Calculated properties

[B3LYP-D4/C-PCM with no outer waters] NO₂⁻ in water, singlet; ligand, in any protonation state: nitrite: highest harmonic vibrational frequency = 1383 cm⁻¹
[B3LYP-D4/C-PCM with no outer waters] aqueous [TaF₂(OH)₄]⁻ ion, octahedral, singlet: highest harmonic vibrational frequency = 3833 cm⁻¹
[B3LYP-D4/C-PCM with no outer waters] [Fe(SO₃)(H₂O)₅]⁺ in aqueous solution, octahedral, sextet, ligand bound by 1 O; ligand, in any protonation state: sulfite: highest harmonic vibrational frequency = 3816 cm⁻¹
[B3LYP-D4/C-PCM with no outer waters] aqueous [VO(OH)(H₂O)₄]²⁺ ion, octahedral, singlet: highest harmonic vibrational frequency = 3815 cm⁻¹
[B3LYP-D4/C-PCM with no outer waters] aqueous [MoO₂(C₇H₅O₃)(OH)(H₂O)] complex, distorted octahedral, singlet, ligand bound by 1 carboxyl O and 1 phenolic O, protonated at carboxyl O; ligand, in any protonation state: salicylate: highest harmonic vibrational frequency = 3830 cm⁻¹
[B3LYP-D4/C-PCM with no outer waters] solute C₃H₇NO₂ in liquid H2O, singlet, protonated at amine N; ligand, in any protonation state: L-alaninate: highest harmonic vibrational frequency = 3505 cm⁻¹
[B3LYP-D4/C-PCM with no outer waters] aqueous [ScF2(H2O)4]⁺, octahedral, singlet: highest harmonic vibrational frequency = 3848 cm⁻¹
[B3LYP-D4/C-PCM with no outer waters] [Ni(C₂H₄O₇P₂)(H₂O)₄]²⁻(aq), octahedral, triplet, ligand bound by 2 phosphoryl O, protonated at alcohol O; ligand, in any protonation state: 1-hydroxyethane-1,1-diphosphonate: highest harmonic vibrational frequency = 3823 cm⁻¹
[B3LYP-D4/C-PCM with no outer waters] aqueous [ScF₄(H₂O)₂]⁻ ion, octahedral, singlet: highest harmonic vibrational frequency = 3840 cm⁻¹
[B3LYP-D4/C-PCM with no outer waters] aqueous [Ge(C2H3O2)(C2H4O2)(OH)3], trigonal bipyramidal, singlet, ligand bound by 2 carboxyl O, protonated at carboxyl O; ligand, in any protonation state: acetate: highest harmonic vibrational frequency = 3784 cm⁻¹
[B3LYP-D4/C-PCM with no outer waters] aqueous [Hf(C₂H₆O₇P₂)(H₂O)₆]²⁺ ion, square antiprismatic, singlet, ligand bound by 2 phosphoryl O, protonated at alcohol O and phosphoryl O ×2; ligand, in any protonation state: 1-hydroxyethane-1,1-diphosphonate: highest harmonic vibrational frequency = 3815 cm⁻¹
[B3LYP-D4/C-PCM with no outer waters] aqueous-phase C₅H₁₂NO₂S⁺, singlet, protonated at amine N and carboxyl O; ligand, in any protonation state: L-methioninate: highest harmonic vibrational frequency = 3687 cm⁻¹
[B3LYP-D4/C-PCM with no outer waters] aqueous [Pd(SO₄)(H₂O)₃] complex, square planar, singlet, ligand bound by 1 sulfuryl O; ligand, in any protonation state: sulfate: highest harmonic vibrational frequency = 3775 cm⁻¹
[B3LYP-D4/C-PCM with no outer waters] aqueous [In(C₃H₆NO₃)(H₂O)₄]²⁺ ion, octahedral, singlet, ligand bound by 1 amine N and 1 carboxyl O, protonated at alcohol O; ligand, in any protonation state: L-serinate: highest harmonic vibrational frequency = 3799 cm⁻¹
[B3LYP-D4/C-PCM with no outer waters] aqueous [FeF(H₂O)₅]²⁺ ion, octahedral, sextet: highest harmonic vibrational frequency = 3798 cm⁻¹
[B3LYP-D4/C-PCM with no outer waters] aqueous [Fe(OH)4]²⁻, tetrahedral, quintet: highest harmonic vibrational frequency = 3811 cm⁻¹